DFT results

We ran r2SCAN on Vac<sub>Si</sub> in quartz (silica) (P3<sub>2</sub>21, no. 154) (overall spin moment 0 μB when the defect charge is -2, 1 μB when it is -3) (remark: a lower electronic state was found; an unsure charge correction; one vibration describes it poorly; from an extrapolated curve; such values missed their lab check) and found that its Huang Rhys factor (charge -3, from the geometry of charge -2) is 210.